DFT results

r²SCAN gives one F atom captured by the Ru monovacancy in Ru2Al3 (I4/mmm) (F at a site neighboring 5 Al) a d_min(F-Al) of 1.82 angstrom and an off-center displacement of F from the vacancy at the nearest ideal Ru site of 1.29 angstrom.